C14H11NO2 [P-1, no. 2] by r²SCAN+rVV10 => elastic constant (C11) 23.0 GPa, elastic constant (C12) 8.8 GPa, elastic constant (C13) 12.6 GPa, elastic constant (C22) 25.9 GPa, elastic constant (C23) 13.5 GPa, elastic constant (C33) 19.9 GPa
Rh4Ni2Sc2B [I4/mmm, no. 139] by DFT (r2SCAN) => elastic constant (C11) 338 GPa, elastic constant (C12) 114 GPa, elastic constant (C13) 150 GPa, elastic constant (C33) 278 GPa, elastic constant (C44) 87.7 GPa, elastic constant (C66) 75.9 GPa
Sn6NiCo [C2/m, no. 12] by DFT (r2SCAN) => elastic constant (C44) 51.6 GPa, elastic constant (C55) 39.5 GPa, elastic constant (C66) 35.3 GPa, elastic constant (C15) -10.2 GPa, elastic constant (C25) 7.3 GPa, elastic constant (C35) 5.3 GPa
C14H14CuN8O12 [P-1] by r²SCAN+rVV10 => elastic constant (C44) 23.2 GPa, elastic constant (C55) 4.7 GPa, elastic constant (C66) 8.5 GPa, elastic constant (C14) -2.2 GPa, elastic constant (C15) -1.7 GPa, elastic constant (C16) 0.9 GPa
Th2FeSe5 [C2/c, no. 15] by DFT (r2SCAN) => elastic constant (C11) 120 GPa, elastic constant (C12) 53.0 GPa, elastic constant (C13) 58.6 GPa, elastic constant (C22) 86.8 GPa, elastic constant (C23) 69.4 GPa, elastic constant (C33) 120 GPa
titanium(III) bromide (TiBr3) [P-1, no. 2] by r²SCAN+U+rVV10 => elastic constant (C11) 45.6 GPa, elastic constant (C12) 14.1 GPa, elastic constant (C13) 4.7 GPa, elastic constant (C22) 43.9 GPa, elastic constant (C23) 5.9 GPa, elastic constant (C33) 25.3 GPa
Zn4Au [I4/m, no. 87] by DFT (r2SCAN) => elastic constant (C16) 11.2 GPa
Au4Ho [I4/m, no. 87] by DFT (r2SCAN) => elastic constant (C11) 154 GPa, elastic constant (C12) 118 GPa, elastic constant (C13) 117 GPa, elastic constant (C33) 154 GPa, elastic constant (C44) 49.0 GPa, elastic constant (C66) 43.1 GPa
CdAuEu [Pnma, no. 62] by DFT (r2SCAN) => elastic constant (C11) 79.7 GPa, elastic constant (C12) 47.1 GPa, elastic constant (C13) 36.4 GPa, elastic constant (C22) 83.7 GPa, elastic constant (C23) 52.8 GPa, elastic constant (C33) 93.1 GPa
CaB4S7 [Pmn2_1, no. 31] by DFT (r2SCAN) => elastic constant (C44) 43.5 GPa, elastic constant (C55) 42.6 GPa, elastic constant (C66) 41.9 GPa
BaTe6 [P2_1/m, no. 11] by r²SCAN+rVV10 (remark: elastically unstable) => elastic constant (C44) -4.1 GPa, elastic constant (C55) 11.4 GPa, elastic constant (C66) 3.6 GPa, elastic constant (C15) -2.3 GPa, elastic constant (C25) 1.1 GPa, elastic constant (C35) 4.6 GPa
Pt3LaBa4O12 [C2/m, no. 12] by DFT (r2SCAN) => elastic constant (C46) 6.5 GPa
Y2Cr2Si2C [C2/m] by DFT (r2SCAN) => elastic constant (C46) 8.4 GPa
Ag2TeSe2S [Cc] by r²SCAN+rVV10 => elastic constant (C46) 3.8 GPa
Ga3Mg9Ba [C2/m, no. 12] by DFT (r2SCAN) => elastic constant (C46) 0.8 GPa
barium stannate trihydrate (BaSn(OH)6) [P2_1/c, no. 14] by DFT (r2SCAN) => elastic constant (C11) 64.4 GPa, elastic constant (C12) 29.1 GPa, elastic constant (C13) 32.3 GPa, elastic constant (C22) 74.4 GPa, elastic constant (C23) 30.0 GPa, elastic constant (C33) 76.2 GPa
MoW4V2 [P1, no. 1] by DFT (r2SCAN) => elastic constant (C11) 447 GPa, elastic constant (C12) 197 GPa, elastic constant (C13) 189 GPa, elastic constant (C22) 435 GPa, elastic constant (C23) 201 GPa, elastic constant (C33) 443 GPa
Sn2MnSr2O8 [C2/m, no. 12] by r²SCAN+U => elastic constant (C44) 68.6 GPa, elastic constant (C55) 55.4 GPa, elastic constant (C66) 29.7 GPa, elastic constant (C15) 2.2 GPa, elastic constant (C25) -7.5 GPa, elastic constant (C35) -19.0 GPa
Pt2TiGa [Pmmn] by DFT (r2SCAN) => elastic constant (C11) 293 GPa, elastic constant (C12) 105 GPa, elastic constant (C13) 189 GPa, elastic constant (C22) 432 GPa, elastic constant (C23) 129 GPa, elastic constant (C33) 307 GPa
MgP2 [P2_1/c, no. 14] by DFT (r2SCAN) => elastic constant (C44) 14.9 GPa, elastic constant (C55) 27.3 GPa, elastic constant (C66) 29.7 GPa, elastic constant (C15) -1.3 GPa, elastic constant (C25) 4.6 GPa, elastic constant (C35) -0.7 GPa
dipotassium tetrafluorozincate (K2ZnF4) [I4/mmm, no. 139] by DFT (r2SCAN) => elastic constant (C11) 95.1 GPa, elastic constant (C12) 27.2 GPa, elastic constant (C13) 34.3 GPa, elastic constant (C33) 95.0 GPa, elastic constant (C44) 17.3 GPa, elastic constant (C66) 25.3 GPa
K2NiF4-type dicalcium germanate by DFT (r2SCAN) => elastic constant (C11) 273 GPa, elastic constant (C12) 68.8 GPa, elastic constant (C13) 105 GPa, elastic constant (C33) 307 GPa, elastic constant (C44) 95.2 GPa, elastic constant (C66) 100 GPa
PdRhSc2 [Fm-3m, no. 225] by DFT (r2SCAN) => elastic constant (C11) 166 GPa, elastic constant (C12) 119 GPa, elastic constant (C44) 50.4 GPa
Nb2Ta7 [P-3m1, no. 164] by DFT (r2SCAN) => elastic constant (C11) 281 GPa, elastic constant (C12) 154 GPa, elastic constant (C13) 154 GPa, elastic constant (C33) 282 GPa, elastic constant (C44) 59.0 GPa, elastic constant (C14) -2.8 GPa